Calculated properties

[RPBE] substitutional W at the Ru site of the Σ5 (310)[001] symmetric tilt grain boundary in CsCl-type RuAl, solute concentration at the boundary of 1 atom/0.84 nm² (remark: not checked against measurements): energy change on moving the solute from a substitutional site in bulk RuAl to the most stable segregation site = -1.17 eV